LAK on r²SCAN geometries predicts that an O atom (bonded to 2 In and 1 Ga; 3.04 Å from the defect) at interstitial H (charge -1; as H on metal; nearest metals Zn at 1.6 Å, Zn at 1.7 Å, In at 3.2 Å, In at 3.4 Å and Zn at 3.4 Å) in amorphous InGaZnO4 of low density (5.53 g/cm³) (remark: such values missed their lab check; a learned potential made the glass; usually not the lowest form at this charge) has a C_Q (e²qQ/h) of ¹⁷O of 4.94 MHz.